First-principles data

| crystal | system | method | remark | result |
|---|---|---|---|---|
| amorphous Ga-Zn-O with Ga:Zn = 1:1 | Zn atom (bonded to 4 O; 3.89 Å from the defect) at interstitial H (charge +1; as a hydroxyl; nearest metals Ga at 2.2 Å, Zn at 2.4 Å, Zn at 2.5 Å, Zn at 2.6 Å and Ga at 2.7 Å) | LAK on r2SCAN geometries | such values missed their lab check; a learned potential made the glass | ⁶⁷Zn NMR quadrupolar coupling parameter C_Q 9.9 MHz |
| α-cristobalite SiO2(101) with 4.9 single silanols per nm² | reaction O-GaMe2* + NH2 → O-GaMe(CH2)* + NH3 (hydrogen abstraction by a radical; following O-H* + GaMe3 → O-GaMe2* + CH4; the grafted Ga is bonded to one O and one OH of the surface), 1.63 nm² cell | HSE06-D3(BJ)//r2SCAN+rVV10 | - | lowest unoccupied energy level of the product slab with respect to vacuum, without any gaseous by-product -2.60 eV |